Computed values

Task: estimate the r²SCAN with spin–orbit coupling result for C30H44P2PtS2 in #2.
Answer: valence-band spin splitting Δv 0.00 meV, valence-band spin-splitting constant 0.00 eV Å, spin-orbit-induced spin splitting in the conduction band 0.00 meV and conduction-band spin-splitting coefficient α 0.00 eV Å

Q: What does r²SCAN+rVV10 give for Rb2CaH2Cl2 in #139?
A: The effective hole mass parallel to the ab plane is 5.9 m0 and the hole effective mass along the c axis is 16 m0.

Q: What does r²SCAN give for Cu2Zn3(SO4)2(OH)6·4H2O in #2?
A: The effective valence band density of states (300 K) is 2.1e+20 cm^-3, the ΔE to next VB (same spin) is 0.06 eV and the energy distance to the opposite-spin VBM is 0.07 eV.

Q: What does HSE06 give for gallium zirconium bromide (Ga2ZrBr6) in #14?
A: The computed minimum direct band gap is 2.83 eV and the computed fundamental gap including spin–orbit effects is 2.78 eV.

Task: estimate the HSE06 result for potassium bismuth neptunium sulfide (K3Bi2NpS6) in #12.
Answer: computed band-gap energy 2.10 eV

Task: estimate the r²SCAN+rVV10 result for barium copper germanide (Ba2CuGe) in #160.
Answer: avg. Bader charge (Ba) 0.83 e, avg. Bader charge (Cu) -0.42 e and avg. Bader charge (Ge) -1.23 e

Task: estimate the HSE06 result for Na3LaMn3O3(AsO4)3 in #176.
Answer: max abs(m) in Mn atomic spheres 3.33 μ_B

Task: estimate the r²SCAN result for nickel bismuth sulfide (Ni2BiS) in #122.
Answer: density of states at the Fermi level with spin-orbit coupling 0.32 per eV per atom

Q: What does r²SCAN+U+rVV10 give for sodium manganese neptunium bromide (NaMnNpBr6) in #163?
A: The volume is 30.9 Å3/atom.

Q: What does r²SCAN give for the 57Fe Mössbauer resonance in YbFe4Cm3O12 in #6?
A: The mean IS (rel. to alpha-iron) is 0.48 mm/s.

Task: estimate the r²SCAN result for intermetallic ScPt2 in #12.
Answer: C11 268 GPa, C12 155 GPa, C13 128 GPa, C22 256 GPa, C23 135 GPa and C33 305 GPa

Q: What does r²SCAN give for intermetallic TaIr3Al2 in #123?
A: The nearest-neighbour bond length d(Ir–Al) is 2.57 Å and the nearest-neighbour bond length d(Ta–Ir) is 2.81 Å.

Task: estimate the r²SCAN result for intermetallic FeRhIr in #156.
Answer: avg. Bader charge (Fe) 0.57 e, avg. Bader charge (Rh) -0.22 e and avg. Bader charge (Ir) -0.36 e

Task: estimate the r²SCAN result for calcium manganese scandium selenide (Ca3MnSc3Se8) in #166.
Answer: largest local spin moment inside an integration sphere 4.44 μ_B

Task: estimate the r²SCAN with spin–orbit coupling result for Rb2Cd2TeO6 in #12.
Answer: valence-band spin splitting Δv 0.00 meV, valence-band spin-splitting constant 0.00 eV Å, spin-orbit-induced spin splitting in the conduction band 0.00 meV and conduction-band spin-splitting coefficient α 0.00 eV Å

Q: What does r²SCAN give for CeCoSi2 in Cmcm?
A: The cerium 5d density of states at the Fermi energy per eV per cerium atom is 0.47, the cerium 4f density of states at the Fermi energy per eV per cerium atom is 1.59, the cobalt 3d density of states at the Fermi energy per eV per cobalt atom is 0.59 and the silicon 3p density of states at the Fermi energy per eV per silicon atom is 0.19.